PdZnAl6 (Pmmm), -3% uniaxial strain along [100], other dimensions held | PBE | DOS near EF (about ±0.2 eV) 0.336 states/eV per atom | strain energy 6.186 meV/atom | uniaxial stress (tension positive) -4.098 GPa
Au2VCS (P-6m2) | BLYP | DOS near EF (about ±0.2 eV) 0.823 states/eV per atom
MoReS4, sheet, +4% biaxial strain in its plane | optB88-vdW | DOS near EF (about ±0.2 eV) 0.428 states/eV per atom | strain energy 23.11 meV/atom | mean in-plane 2D stress (positive = tensile) 3.427 N/m
δ-NbN | PBE+rVV10L | DOS near EF (about ±0.2 eV) 0.484 states/eV per atom | mean carrier speed at the Fermi energy 8.102 10⁵ m/s | total energy with respect to the WC structure type 203.6 meV/atom
Sr2NbSnO6 (P4/mmm) | PW91 | DOS near EF (about ±0.2 eV) 0.278 states/eV per atom
Zn2Sn2C3 (R3m) | PBE | DOS near EF (about ±0.2 eV) 0.151 states/eV per atom
WN (P63mc) | r²SCAN | DOS near EF (about ±0.2 eV) 0.665 states/eV per atom | mean carrier speed at the Fermi energy 4.059 10⁵ m/s
Ti4GaC2Bi (P-6m2), -0.75% uniaxial strain along [0001] | r²SCAN | DOS near EF (about ±0.2 eV) 0.442 states/eV per atom